{"compound": "AgAl", "space_group": "Cmmm", "method": "LAK", "remark": "doubtful: it includes the strain energy of another functional's geometry", "heat of formation [eV atom⁻¹]": 0.14}
{"compound": "HfMoS4", "space_group": "Pm", "system": "+2% biaxial strain in the (001) plane, other dimensions held", "method": "PBE+D3(BJ)", "average nearest-neighbor distance [angstrom]": 2.459, "distance from hafnium to the closest atom in its first coordination shell [angstrom]": 2.524, "maximum first-shell bond length around hafnium [angstrom]": 2.593}
{"compound": "Pd2GeSi", "space_group": "Pmn2_1", "system": "+0.75% strain applied along the [001] axis", "method": "DFT-PBE", "atomic volume [Å³/atom]": 15.8}
{"compound": "In2Ga3Al3N8", "space_group": "Cm", "system": "+1.5% uniaxial strain along [001]", "method": "DFT-PBE", "atomic volume [Å³/atom]": 12.4}
{"compound": "SbTaC2", "space_group": "P3m1", "method": "DFT-PBE", "heat of formation [eV atom⁻¹]": 0.57}
{"compound": "ZrMoS3Te", "space_group": "P3m1", "method": "PBE+D3(BJ)", "DOS near EF (about ±0.2 eV) [states/eV per atom]": 0.623}
{"compound": "H2TaVS6", "space_group": "R3", "method": "PBE+D3(BJ)", "atomic volume [Å³/atom]": 15.1}
{"compound": "Ge5S3Se7", "space_group": "P3m1", "method": "DFT (LDA)", "DOS near EF (about ±0.4 eV) [states/eV per atom]": 0.304}
{"compound": "Cd2SnGeS4", "system": "2D sheet", "method": "DFT (LDA)", "DOS near EF (about ±0.2 eV) [states/eV per atom]": 0.188}
{"compound": "Zr5Ge3", "space_group": "P6_3/mcm", "system": "+1% strain applied along the [0001] axis", "method": "DFT-PBE", "atomic volume [Å³/atom]": 20.3}
{"compound": "K2ClBr", "space_group": "P4/mmm", "method": "SCAN", "calculated energy band gap [eV]": 5.40}
{"compound": "BiSbS3", "space_group": "Cm", "method": "DFT (LDA)", "heat of formation [eV atom⁻¹]": -0.31}
{"compound": "Pb2TiSnO6", "space_group": "Fm-3m", "method": "hybrid DFT (HSE06)", "calculated energy band gap [eV]": 3.70}
{"compound": "CuScF4", "space_group": "Cmmm", "system": "pressurized to 1 GPa", "method": "DFT-PBEsol", "a-axis length [angstrom]": 6.686, "unit-cell parameter c [angstrom]": 3.236, "calculated density [g/cm^3]": 3.922, "average nearest-neighbor distance [angstrom]": 2.032}
{"compound": "alpha-cristobalite GeO2", "system": "-0.5% strain applied along the [110] axis", "observed": "unstrained GeO2 (α): density = 6.239 g/cm³; unstrained GeO2 (α-cristobalite type, P41212): a = 4.99, c = 7.06 Å", "method": "DFT-PBEsol", "a-axis length [angstrom]": 4.971, "unit-cell parameter c [angstrom]": 7.191, "calculated density [g/cm^3]": 3.911, "average nearest-neighbor distance [angstrom]": 1.753, "distance from germanium to the closest atom in its first coordination shell [angstrom]": 1.753, "maximum first-shell bond length around germanium [angstrom]": 1.756}
{"compound": "CdSnO3", "space_group": "R32", "method": "DFT (LDA)", "G_VRH [GPa]": 51.25, "modulus of elasticity (Hill average) [GPa]": 139.6, "elastic tensor component C11 [GPa]": 268.9, "elastic tensor component C12 [GPa]": 173.7, "elastic tensor component C13 [GPa]": 117.1}